Simulation summary

1. MgCd5Ir4Ag2 [I4/mmm]: rev-vdW-DF2 (remark: doubtful: it includes the strain energy of another functional's geometry) energy relative to the composition-weighted average of Mg$_3$Ir$_2$Ag and Cd$_3$Ir$_2$Ag in their P4/mmm forms -9.028 meV/atom
2. Co2SbAsS2 [P21]: r2SCAN+rVV10 mean atomic volume 15 Å³ per atom
3. wurtzite-derived Mg$_2$PN$_3$, uniaxial [001] strain of +1%: r²SCAN static relative permittivity 9
4. Sc$_6$Sn$_2$N [Fm$\bar{3}$m]: PBEsol E$_{form}$ -0.9 eV per atom
5. Ba$_2$AsTaO$_6$ [Fm$\bar{3}$m]: LDA hole effective mass m$_h$* harmonically averaged over directions 0.335 m_e
6. TaWS$_3$Te [P3m1]: SCAN+rVV10 mean atomic volume 20 Å³ per atom
7. LiYAuTl [F$\bar{4}$3m]: LDA isotropic Poisson ratio (VRH) 0.293, longitudinal wave speed c$_L$ in a polycrystal 3.690 km s⁻¹, polycrystalline transverse sound velocity 1.995 km s⁻¹, Debye temperature Θ$_D$ from the average sound velocity 248.2 K
8. NbSe$_2$ [R$\bar{3}$m]: rVV10+SOC density of states within about 0.2 eV of the Fermi energy 0.666 states/eV per atom